Crystal; Space group; Case; Functional; Result
Hf2ZrSnO8; I-42m; -; DFT-r2SCAN; "lattice constant a 5.063 Å; lattice constant c 10.49 Å; density 8.579 g/cm³; mean distance to the nearest neighbour 2.029 Å"
TaTiNb2Cu4; P4mm; at 8 GPa; DFT-PBEsol; calculated band gap 0.00 eV